optB88-vdW//rev-vdW-DF2 gives the reaction Rh(acac)(cod)* → Rh(CH3C(O)CHC(CH2)O)(cod)* + H* on Rh(111) precovered with 10.2 Si per nm² (1.57 nm² cell, acac: acetylacetonate, cod: 1,5-cyclooctadiene) (remark: the same calculation in rev-vdW-DF2 missed its lab check on clean surfaces' barriers; a bond is so stretched that an adsorbate may be little more than its pieces; an adsorbed state may be short-lived) an activation barrier from the adsorbed reactant of 1.28 eV.

HSE06 predicts that interstitial F in amorphous Ga-Zn oxide (Ga:Zn = 5:1) (remark: a learned potential made the glass; not checked against measurements; a lower hop is often missed; one hop doesn't show how mobile it is) has a standard deviation over sites of the lowest single-hop barrier (charge -1, F moves to another place) of 0.34 eV.

PBEsol ΔSCF on r2SCAN+rVV10 geometries gives an F atom (bonded to Si of the surface) of adsorbed atomic F on α-cristobalite SiO₂(101) slab with single (Q3) silanols at a coverage of 4.9 nm⁻² (θ = 0.61 nm⁻²) (remark: its lab check passed, but had no case like this; at best metastable, as a reacted form is lower; a bond of the surface opens) a core-level F 1s binding energy (from the vacuum level of the adsorbate-free surface, calibrated to one measured line) of 692.30 eV.

r2SCAN on r2SCAN+rVV10 geometries gives a surface Al atom (bonded to 6 Al, and to Cl of the adsorbate; 0.4 Å above the adsorbate-free surface's top heavy atom) beside reacted Si2Cl6 (split into Cl5Si2 (on Al) and Cl (on Al)) on bare (111)-oriented aluminum surface (θ = 0.91 nm⁻²) (remark: other products may be lower) a Bader charge of Al (ground state) of 0.78 e and a Bader charge of Al (with the core hole, counting its charge) of -0.45 e.

PBEsol at r2SCAN's lattice predicts that Hf on Al's site next to Si on Al's site in rhombohedral LaAlO3 (R-3c) (charge +2, C1 symmetry) has a mean distance from Si to 6 O neighbours (for the defect's Si) of 1.811 Å.

HSE06 gives As on Ga's site near the interface of Al2O3 on cation-terminated In0.5Ga0.5As(001) (0.6 Å into the In0.5Ga0.5As from interface 1, the upper cation-terminated (001) face of In0.5Ga0.5As against Al2O3) (remark: one site in one model; shallow levels aren't counted) a stable charge with the Fermi level at the VBM of In0.5Ga0.5As of 2 e and a stable charge with the Fermi level at the CBM of In0.5Ga0.5As of 0.00 e.

LC-ωPBE-D3(BJ)/SMD//B3LYP-D4 gives H₃O⁺-mediated Si–N hydrolysis in the SiN_x cluster model Si(OH)₃-NHSiH₃ in aqueous acid (A-type (associative) path, +1 explicit H2O, 1 M etchant) (remark: this method missed its lab check; the change with temperature is unreliable; with so few waters the barrier may be far off; ωB97M-V's Si-N barriers are far below those from measured etch rates) a log10 of the Eyring rate per bond in s⁻¹ (80 °C, 1 mol/L of etchant) of 7.8 and a log10 of the Eyring rate per bond in s⁻¹ (160 °C, 1 mol/L of etchant) of 7.4.

ωB97X-D3(BJ) predicts that PtF₆ + HN(CH₃)₂ → Pt(N(CH₃)₂)F₅ + HF (protonolysis, gas phase) has a H-F distance (new bond in the second product) of 0.93 Å and a H-F Mayer bond order (new bond in the second product) of 0.97.

harmonic transition-state theory on optB88-vdW//rev-vdW-DF2 gives NH₃* + F* -> NH₂* + HF* on Pt (111) (remark: the same calculation in rev-vdW-DF2 missed its lab check on barriers; a lower minimum lies just before the saddle) a log10 of the forward rate constant in s⁻¹ (200 °C, per site at unit coverages) of 7.7, a log10 of the forward rate constant in s⁻¹ (300 °C, per site at unit coverages) of 8.5 and a log10 of the forward rate constant in s⁻¹ (400 °C, per site at unit coverages) of 9.1.

r²SCAN gives the chlorine–vacancy complex (Cl_O–V_O) in cuprite (Cu₂O) (global-minimum configuration found for each charge state) (remark: not checked against measurements) a lowest principal value of the elastic dipole (positive if it expands the crystal) (charge +1, Fermi level at the valence band top) of -1.7 eV, a middle principal value of the elastic dipole (positive if it expands the crystal) (charge +1, Fermi level at the valence band top) of -0.9 eV and a highest principal value of the elastic dipole (positive if it expands the crystal) (charge +1, Fermi level at the valence band top) of -0.5 eV.

HSE06 ΔSCF on r2SCAN+rVV10 geometries predicts that a Co atom (in a molecule with no bond to the surface; bonded to 7 C) of intact adsorbed CoCp(CO)2 on hydroxylated α-Al2O3(0001), with 15.3 bridging OH per nm² (coverage 0.73 per nm²) (remark: its lab check passed, but had no case like this; its calibration, in a metal, may not carry over; less sure for a transition metal in a compound) has a core-level Co 2p3/2 binding energy (from the vacuum level of the adsorbate-free surface, calibrated to one measured line) of 785.76 eV.

RPBE//r2SCAN+rVV10 predicts that the etch step (*N)2(*NH)SiF + HCl(g) → (*N)2SiClF···*NH2 (HCl adding across the Si-N back bond (to *NH)) on β-Si3N4(0001) with 6.0 NH2 and 6.0 NH per nm² (1.50 nm² cell) (remark: not checked against measurements; a proton is already shared or passed in the adsorbed state) has an adsorption energy before reaction (negative if bound) of -0.52 eV.

PBEsol on HSE06 geometries predicts that Fe on C's site in C (Fd-3m) (charge -1, spin 1/2, about C3v symmetry, nucleus: C with 4 C at 1.49 to 1.55 Å, 2.51 Å from the atom with the most spin, mean of 3 alike) has an isotropic ¹³C hyperfine coupling a of -9.22 MHz, an axial ¹³C hyperfine coupling b (A∥ = a + 2b) of 0.57 MHz and a net spin on the atom (in its Voronoi cell) of 0.006 electrons.

r2SCAN+rVV10 predicts that perovskite BaTiO₃:La,N (1 La_Ba + 1 N_O per 8 f.u.) (lowest-energy config. found, stress = 0, SG Cm, pseudocubic a ≤ b ≤ c) (remark: not checked against measurements) has a lattice constant a of 3.976 Å, a lattice constant b of 3.976 Å, a lattice constant c of 4.031 Å, a volume per formula unit of 63.74 Å³, a mean bond angle at the anions that join octahedra of 172.7 degrees and a largest deviation of a cell angle from 90° of 0.1 degrees.

DD-PBE0 on HSE06 geometries gives Y on Zr's site next to interstitial H in monoclinic ZrO2 (P21/c) (charge -1, spin 1/2, about C1 symmetry, nucleus: O with 4 Zr at 2.15 to 2.26 Å, 3.87 Å from the atom with the most spin) (remark: this charge is never the stable one) an isotropic ¹⁷O hyperfine coupling a of -0.77 MHz, an axial ¹⁷O hyperfine coupling b (A∥ = a + 2b) of -2.87 MHz, a quadrupole coupling eQVzz/h of ¹⁷O of -0.62 MHz and a net spin on the atom (in its Voronoi cell) of 0.031 electrons.

DD-PBE0 on HSE06 geometries predicts that Ga on As's site next to Zn on Ga's site in zinc-blende GaAs (F-43m) (charge 0, spin 1/2, about Cs symmetry, nucleus: Ga with 3 As at 2.42 to 2.47 Å and 1 Ga at 2.50 Å, 2.5 Å from the atom with the most spin, mean of 2 alike) (remark: probably depends on the cell's size; the isotropic part lacks core polarization) has an isotropic ⁶⁹Ga hyperfine coupling a of 157 MHz and an axial ⁶⁹Ga hyperfine coupling b (A∥ = a + 2b) of 35.4 MHz.

HSE06 predicts that the lanthanum–tin complex (La_Hf–Sn_Hf) in baddeleyite-type HfO₂ (global-minimum configuration found for each charge state) (remark: not checked against measurements) has a transition level above valence band (0/-1) of 0.99 eV, a pressure coefficient of the transition level's height above the valence band (0/-1) of 3 meV/GPa and a pressure coefficient of the transition level's depth below the conduction band (0/-1) of -2 meV/GPa.

HISS gives the beryllium–calcium complex (Be_Ga–Ca_Ga) in wurtzite GaN (P6₃mc) (total magnetic moment 0 μB for q = 0 and 1 μB for q = -1) (remark: the carrier changes its orbital on the way; one vibration describes it poorly; such barriers missed their lab check, and real ones can be far lower) a classical capture barrier from the configuration-coordinate curves (hole capture at charge -1) of 0.56 eV.

r2SCAN+rVV10 on rescaled r2SCAN geometries predicts that the bound O–vacancy pair, with the vacancy on the Mo site, in molybdenum phosphide MoP (P-6m2) (remark: not checked against measurements) has a log10 of the vacancies per host atom needed to trap half of the O (100 °C) of -13.8, a log10 of the vacancies per host atom needed to trap half of the O (400 °C) of -8.1 and a log10 of the vacancies per host atom needed to trap half of the O (800 °C) of -5.5.

rev-vdW-DF2//PBE0-D3(BJ) predicts that the gas-phase reaction CH3CH2N(CH3)CH3 → CH3CH2NCH3 + CH3 (remark: not checked against measurements) has a reaction enthalpy at 298 K of 317.9 kJ/mol.

DD-RSH-CAM gives selenium at the oxygen position in MgAl₂O₄ spinel (Fd-3m) (remark: a charge may not be stable) a zero phonon line (electron capture at charge +1) of 5.84 eV, a relaxation energy (electron capture at charge +1) of 1.30 eV, a mean phonon energy (electron capture at charge +1) of 76 meV, a lower bound on the Huang Rhys factor (electron capture at charge +1) of 17.2, a classical barrier to nonradiative capture (electron capture at charge +1) of 3.97 eV and an emission peak if radiative (electron capture at charge +1) of 4.54 eV.

r²SCAN gives an O atom (bonded to 3 In and 1 Zn; 3.84 Å from the defect) at an O vacancy holding one H (charge +1; as H on metal; the missing O was bonded to 1 Ga and 3 Zn; nearest metals Zn at 1.7 Å, Zn at 2.1 Å, Ga at 2.7 Å, Zn at 2.7 Å and Ga at 3.5 Å) in amorphous multicomponent oxide with In, Ga and Zn cations in a mole ratio of 1:3:6 (remark: not checked against measurements; a learned potential made the glass; without the cell's charged background, about 0.2 eV higher per unit of positive charge; with the core hole its sign may differ) an initial-state O 1s binding-energy shift (relative to its element's mean in the defect-free film) of -0.13 eV and an initial-state O 1s binding-energy shift (relative to the same atom without the defect) of 0.03 eV.

HSE06-D3(BJ)//r2SCAN+rVV10 predicts that the ligand transfer F* + SiHCl(CH3)2 → Cl* + SiHF(CH3)2, which hands Cl to the added Hf atom (originally bonded to 6 F) on HfF₄ (100) with one HfF₄ unit added (periodic surface cell, 1.52 nm² in area) (remark: r2SCAN+rVV10 missed its lab check on barriers; a more strongly bound state lies off this path) has an overall barrier (largest rise from any state to a later one, desorption included) of 0.80 eV.

HSE06 on r2SCAN geometries predicts that an O atom (bonded to 2 In and 1 Zn; 3.28 Å from the defect) at an O vacancy (charge 0; the missing O was bonded to 2 In and 2 Zn; nearest metals Zn at 1.7 Å, In at 1.8 Å, In at 2.1 Å, Zn at 2.3 Å and Zn at 3.0 Å) in amorphous In-Zn oxide (In:Zn = 1:1) (remark: such values missed their lab check; a learned potential made the glass) has a quadrupole coupling C_Q of ¹⁷O of 4.32 MHz.